Computed values

Formula  Symmetry  System  Theory  Remark  Result
Ru  Fm-3m  in shear on (001) along [110], other stresses relaxed  r²SCAN  past the first instability in r2SCAN  lowest phonon frequency on a small supercell's q-grid at shear strain γ = 7% (zone-center acoustic modes omitted, negative for an unstable mode) -1.80 THz; lowest phonon frequency on a small supercell's q-grid at shear strain γ = 14% (zone-center acoustic modes omitted, negative for an unstable mode) -4.64 THz; lowest phonon frequency on a small supercell's q-grid at shear strain γ = 21% (zone-center acoustic modes omitted, negative for an unstable mode) -6.43 THz
the gas-phase protolysis Ta(OH)3Br2 + H2O → Ta(OH)4Br + HBr  -  -  transition-state theory with Eckart tunneling on PW6B95-D3(BJ)//ωB97X-D3(BJ)  the same calculation in ωB97M-V missed its lab check on rates; overstated, as the saddle lies below the reactants  log10 of the bimolecular rate constant in cm³/(molecule·s) at 100 °C (high-pressure limit) -13.5; log10 of the bimolecular rate constant in cm³/(molecule·s) at 200 °C (high-pressure limit) -13.7; log10 of the bimolecular rate constant in cm³/(molecule·s) at 300 °C (high-pressure limit) -13.7; log10 of the bimolecular rate constant in cm³/(molecule·s) at 400 °C (high-pressure limit) -13.8
monoclinic hafnium(IV) oxide  P21/c  S–vacancy complex (S_O–V_O), 3-fold Hf-coordinated O site (mean distance 2.08 Å) and 3-fold Hf-coordinated O site (mean distance 2.08 Å), total magnetic moment 1 μB for q = -1 and 0 μB for q = -2  DD-r²SCAN  it has rearranged away from the named sites; one charge is never the lowest (negative U); the host also self-traps holes; such values missed their lab check  luminescence band width at 0 K for capture of a hole by the defect with charge -2 0.44 eV
4H-carborundum  P63mc  Ir interstitial defect (Ir_i), 4H polytype, charge +1, atom: Si with 3 C at 1.81 to 2.00 Å and 1 Ir at 2.18 Å, 2.2 Å from the defect  r²SCAN ΔSCF  such values missed their lab check; the frozen core may make Si's shifts 10 to 20% too large  ΔEB(Si 2p) relative to the same site in the perfect lattice 0.36 eV; Si 2p core-level binding energy shift relative to the average over Si sites in the perfect crystal 0.34 eV; initial-state term of ΔEB(Si 2p) (defective minus perfect crystal, same site) 0.66 eV; final-state term of the Si 2p CLS (referenced to the equivalent site in the defect-free bulk) -0.30 eV
N atom adsorbed on bare TiC(100)  -  at an adsorbate coverage of 0.82 per square nanometre  rev-vdW-DF2  a bond of the surface opens  shortest bond length between an N atom of the adsorbate and an C atom of the surface 1.22 Å
2H-WSe2 (P63/mmc) with a substitutional S_Se density of 3.2×10²⁰ cm⁻³ (1% of the Se sublattice)  -  ordered uncharged dopants in a bulk layered crystal, r2SCAN+rVV10-optimized lattice of the undoped material, spin-orbit effects ignored  TASK on r²SCAN+rVV10 geometries  not checked against measurements  Ec(0.25 of K→H) − E_CBM in the undoped host 0.186 eV; change in the conduction valley energy at 0.25 of the K→H path relative to the band edge due to doping -0.006 eV; undoped-host depth of the valence-band extremum at K below the valence-band edge 0.222 eV; doping-induced change in the energy separation between the valence band maximum and the valence valley at K 0.007 eV
clean aluminum (111) surface  -  ordered monolayer of the carboxylic acid C8H8O2 (R-COOH → RCOO* + ½ H2, R = benzyl), molecular coverage 4.15 nm⁻², 2 per periodic cell  rev-vdW-DF2  -  ⟨N_bonds⟩ (molecule–surface) 2 per molecule; average adsorbate–substrate bond length d(O–Al) 1.93 Å
unmodified WO3(001) in the monoclinic phase  -  ordered monolayer of the carboxylic acid C8H8O2 (R-COOH → RCOO* + H*, R = benzyl, H* on a surface anion), molecular coverage 3.69 nm⁻², 2 per periodic cell  optB88-vdW on rev-vdW-DF2 geometries  this kind of calculation missed its lab check; such changes were mostly too negative; protons moved, so the layer isn't quite the equation's product  ΔΦ (vacuum level shift, no band bending) -2.09 eV
Nb (columbium)  Im-3m  Ag solute  optB86b-vdW on r²SCAN geometries  the same calculation in r2SCAN missed its lab check  equilibrium activation energy for diffusion by the interstitial mechanism, relative to its most stable site 4.06 eV
IrO2 (iridium(IV) oxide)  P42/mnm  Pt diffusion via vacancies, substitutional on the Ir site, paired with V_Ir  r²SCAN  a structure wasn't relaxed in its final electronic state  Bader atomic charge of platinum in the transition-state configuration 1.68 e; Pt magnetic moment at the saddle point 0.01 μB; transition-state relaxation volume 2.2 Å³; minimum Pt-O distance at the transition state 1.96 Å
Pt(111), with a quarter layer of O in fcc hollows (2×2)  -  Pt atom (in C9H15Pt; bonded to 8 C) of the adsorbed product of the step Pt(MeCp)Me3 → C9H15Pt* + H* (Pt(MeCp)Me3 dissociates at a C-H bond of the ring's methyl), coverage 0.94 per nm²  RPBE ΔSCF on r²SCAN+rVV10 geometries  its lab check passed, but had no case like this; the program warned about the relaxation's electronic state; the product may have lower forms; less sure for a transition metal in a compound  EB(Pt 4f7/2) (EF = 0, calibrated to one experimental line) 72.86 eV; Pt 4f7/2 core-level shift with respect to the substrate line 1.80 eV
TaN(100) (cubic, clean, distorted)  -  Si atom (in I2Si; bonded to 2 I, and to Ta of the surface) of reacted SiI4 (split into I2Si (on Ta) and 2 × I (on Ta)), surface concentration Γ = 0.65 nm⁻²  r²SCAN+rVV10  the thin slab distorts; the surface is metastable, as it has a lower form; other products may be lower  Si-I bond length (min) 2.79 Å; d_max(Si–I) 2.85 Å; interatomic distance of the Si-Ta bond (adsorbate to substrate) 2.72 Å; height h above the top non-H atom of the adsorbate-free slab 2.2 Å
monoclinic gallium sesquioxide  -  Li–vacancy complex (Li_Ga–V_O), with the Ga site 4-coordinated by O (⟨d⟩ = 1.84 Å) and the O site 3-coordinated by Ga (⟨d⟩ = 1.91 Å), net spin moment 1 μ_B at q = +1, 0 μ_B at q = 0  r²SCAN  the host also self-traps holes; from an extrapolated curve; such barriers missed their lab check, and real ones can be far lower  classical barrier to hole trapping by the defect in charge state 0, from configuration-coordinate curves 0.09 eV; nonradiative hole capture barrier in the Marcus approximation, charge state 0 before capture 0.13 eV
alpha-tin(II) oxide  -  N–H complex (N_O–H_i), charge 0, atom: O with 4 Sn at 2.10 to 2.26 Å, 4.0 Å from the defect  PBEsol ΔSCF on r²SCAN geometries  such values missed their lab check  O 1s core-level shift relative to the perfect crystal 0.32 eV
AlN (aluminium nitride)  -  Ni-on-Al substitution (Ni_Al), defect charge 0, electron spin 3/2, point symmetry close to C_3v  DD-PBE0 on HSE06 geometries  -  integrated spin density summed over all Al sites 0.08 electrons; integrated spin density summed over all N sites 0.95 electrons; integrated spin density summed over all Ni sites 1.97 electrons
interstitial H near the interface of SiO2 on Si(001) (model 2)  -  1.2 Å into the Si from interface 1, bonded to 2 Si at charge +1, bonded to 1 O at charge -1  HISS  one site in one model; shallow levels aren't counted; the H stays a proton, with its electrons on the stack's own atoms  thermodynamically stable charge state with the Fermi level at the Si valence band maximum 1 e; stable charge state with the Fermi level at the conduction band minimum of Si -1 e
a-GaZnO (Ga:Zn = 5:1)  -  Zn atom (bonded to 5 O; 3.90 Å from the defect) at an O vacancy (charge +2; the missing O was bonded to 3 Ga; nearest metals Ga at 2.6 Å, Ga at 2.7 Å, Ga at 2.8 Å, Ga at 3.0 Å and Ga at 3.4 Å)  HSE06 on r²SCAN geometries  such values missed their lab check; a learned potential made the glass  C_Q (e²qQ/h) of ⁶⁷Zn -20.7 MHz
amorphous In-Ga-Zn-O (In:Ga:Zn = 10:1:1)  -  O atom (bonded to 3 In; 3.91 Å from the defect) at interstitial H (charge -1; as a hydroxyl; nearest metals Ga at 2.5 Å, In at 2.7 Å, In at 2.9 Å, In at 2.9 Å and In at 2.9 Å)  HSE06 on r²SCAN geometries  such values missed their lab check; a learned potential made the glass; metals trap two of the electrons, and in HSE06 such forms are almost never as stable as charge +1  electric quadrupole coupling constant C_Q of the O-17 nucleus 4.95 MHz
diffusion of the pair of substitutional Zn and a vacancy on Si sites along the coincidence interface of tetragonal MoSi2(110) with Ti-terminated TiN(111)  -  4:9 heterointerface supercell, azimuthal angle 0.1°, misfit strain of 0.9% and 0.6% accommodated in TiN  RPBE  the same calculation in r2SCAN missed its lab check; an idealized interface  Em along [-111] 1.87 eV; migration energy in the plane, orthogonal to [-111] 1.87 eV; lowest-direction migration energy relative to bulk 1.29 eV
C(100)-(2×1):H diamond, singly H-terminated dimer atoms  -  etch step H2O2(g) → H2O (near the surface, with no covalent bond to it) + O (on a further C and a further H), with the surface's C-H parted (the first reaction of H2O2 near the C-C back bond of (*C)2(*CH)CH), 1.01 nm² supercell  r²SCAN+rVV10  its electronic state is in doubt  r‡(O-O), bond cleaved in the reaction 2.05 Å; lower bound for the TS imaginary mode (magnitude) 602 cm-1
polar orthorhombic (Pca21) HfO2 with La on 6.25% of the cation sites and Ta on 6.25% of the cation sites  -  (001) film at -2% biaxial strain, one quasi-random Hf28La2Ta2O64 cell, uniform polarization reversal with oxygen crossing the cation planes, through Pbcm  r²SCAN  not checked against measurements  barrier height for polarization switching 143.9 meV per formula unit; total energy change on polarization reversal with the dopant configuration frozen 0.5 meV per formula unit; spontaneous polarization Ps (half the switched charge along c) 68.6 μC cm⁻²
alpha-aluminum(III) oxide  R-3c  Mg–vacancy complex (Mg_Al–V_O), total spin moment of 0 μB in the +1 charge state and 1 μB in the 0 charge state  HISS  such barriers missed their lab check, and real ones can be far lower  electron capture barrier Eb (classical, CCD, initial charge state q = +1) 1.75 eV; Marcus barrier for electron capture in charge state +1 1.49 eV; classical barrier to hole trapping by the defect in charge state 0, from configuration-coordinate curves 1.42 eV; nonradiative hole capture barrier in the Marcus approximation, charge state 0 before capture 1.31 eV
amorphous In-Ga-Zn oxide (In:Ga:Zn = 1:2:1)  -  Zn atom (bonded to 4 O; 3.18 Å from the defect) at an O vacancy holding one H (charge -1; as H on metal; the missing O was bonded to 1 In, 1 Ga and 1 Zn; nearest metals In at 1.6 Å, Zn at 1.9 Å, Ga at 2.1 Å, Ga at 3.1 Å and Ga at 3.3 Å)  r²SCAN  such values missed their lab check; a learned potential made the glass; it may ionize in a larger cell; metals trap two of the electrons, and in HSE06 such forms are almost never as stable as charge +1; includes a lasting rearrangement of the glass  C_Q (e²qQ/h) of ⁶⁷Zn 50.9 MHz; asymmetry ηQ of the quadrupole coupling tensor 0.48
Ge (germanium)  -  substitutional Hg atom (Hg_Ge), at the experimental lattice constants, -1 charge state, spin-1/2, near-Cs symmetry  PBEsol on HSE06 geometries  probably depends on the cell's size; sensitive to the k-mesh  integrated spin density summed over all Ge sites 0.93 electrons; integrated spin density summed over all Hg sites 0.07 electrons
zinc-blende ZnS  -  N-on-S substitution (N_S), chemical potentials referenced to the elemental phases  rev-vdW-DF2 with HSE06 band edges  not checked against measurements  formation energy for EF in the middle of the band gap 2.21 eV; most stable charge state with the Fermi level at midgap -1 e
adsorbed CCOH → adsorbed CCO + adsorbed H on η2-CuAl(001) with Al/Cu termination, lattice axes labelled so that b < c < a  -  -  rev-vdW-DF2  not checked against measurements  energy of reaction with all species adsorbed separately -0.64 eV
a-GaZnO (Ga:Zn = 2:1)  -  H atom (neighbours Ga at 1.62 Å (which has 3 O), Ga at 1.75 Å (4 O); nearest O at 2.53 and 2.58 Å) at an O vacancy with one H 3.6 Å away (charge 0; as H on metal; the missing O was bonded to 2 Ga and 1 Zn; the metals nearest to the vacant site are Ga at 1.6 Å, Ga at 1.8 Å, Zn at 2.1 Å, Ga at 3.2 Å and Ga at 3.3 Å)  HSE06 on r²SCAN geometries  a learned potential made the glass; this form is never the stable one in HSE06  s-orbital spin population in the atom's PAW sphere 0.000 electrons
pristine W(110)  -  band of the antisymmetric deformation of CH3 bonded to N (the higher in wavenumber of 2 such; 2 modes per cell) at the reacting site after the step SiMe3(NMe2) → SiMe3* + NMe2*, 1.1 nm² surface cell  r²SCAN+rVV10  such values missed their lab check in r2SCAN+rVV10; the product may have lower forms  intensity-weighted ⟨ν̃_harm⟩ 1475 cm-1; harmonic wavenumber after deuteration (H → D) 1067 cm-1
Al(N,N'-diisopropylacetamidinate)(C2H5)2* → Al(C2H5)2* + N,N'-diisopropylacetamidinate* on Al-terminated NiAl(100)  -  iPr-amd: N,N'-diisopropylacetamidinate  r²SCAN+rVV10//rev-vdW-DF2  the same calculation in rev-vdW-DF2 missed its lab check  transition-state energy referenced to the vapor-phase reactant -1.88 eV
reaction HCl* → Cl* + H* on Ru/Si-terminated CsCl-type RuSi(110) precovered with 8.2 Cl per nm²  -  supercell area of 0.97 nm²  harmonic transition-state theory on rev-vdW-DF2  this method missed its lab check on clean surfaces' barriers; the surface itself rearranges; the layer rearranges into a higher form than its reference, and a lower one may exist; the layer rearranges into a lower form than its reference; the layer has a lower arrangement that the search missed; the search may have missed a lower arrangement of the layer  log10 of the reverse rate coefficient in s⁻¹ per surface site at 300 °C, for unit coverages of the reacting species 10.9
amorphous In-Ga-Zn-O (In:Ga:Zn = 1:1:2)  -  O atom (bonded to 2 In, 1 Ga and 1 Zn at 1.88 to 2.22 Å), no defects, quench #7  HSE06 on r²SCAN geometries  such values missed their lab check; a learned potential made the glass  electric quadrupole coupling constant C_Q of the O-17 nucleus -2.19 MHz
gaseous Ru(acac)I(CO)2  -  acac: acetylacetonate  ωB97X-D3(BJ)  -  net dipole moment 4.41 D